First-principles data

r2SCAN+rVV10 run on H-covered Si(001)-2×1, reaction Si2H6(g) + H* → SiH3* + SiH4(g) (exchange with a surface group; the molecule's Si atom gives one of its own H atoms to the leaving group, and takes the surface's) at a surface Si atom, 2.36 nm² cell finished: transition-state interatomic distance of the Si–Si bond made in the reaction = 3.10 Å, distance between Si and H at the transition state, the shorter of two bonds the reaction forms = 1.57 Å, TS bond distance Si-H, longer of the two bonds formed in the reaction = 2.25 Å, R(Si-Si) in the transition-state geometry, bond broken = 2.58 Å, transition-state interatomic distance of the Si–H bond broken in the reaction, smaller of two values = 1.51 Å, transition-state interatomic distance of the Si–H bond broken in the reaction, larger of two values = 1.80 Å